Simulation summary

r2SCAN+rVV10 gives a (223)-oriented surface of monoclinic Mg2Cd5Zn2S9 [#5] an E_surf of 0.65 J/m².
r2SCAN+U predicts that Hg4Ti6Ta4O25 [P2/c] has a magnetization M of 0.00 μ_B/atom.
DFT-HSE06 predicts that trigonal ordered BeSe0.5S0.5 [#156] has a calculated energy gap of 3.91 eV.
DFT-r2SCAN predicts that triclinic Ba3Fe3N5 [#2] has an average volume per atom of 16.9 A^3/atom.